DFT results

When the Σ37 (610)[001] symmetric tilt grain boundary in diamond-cubic Ge is calculated with r²SCAN (remark: may depend on the cell's size), the r_min(Ge–Ge) is 2.40 angstrom.